DFT results

When PbSnSeTe (11-20) (R3m, no. 160) (8.8 Å thick layer) is calculated with HSEsol, the ionization energy is 4.90 eV.